With r2SCAN, we obtain for the point defect V_In⁰ in rhombohedral Sc2InS [R-3m] (In-rich limit) an E_f (unrelaxed) of 2.36 eV.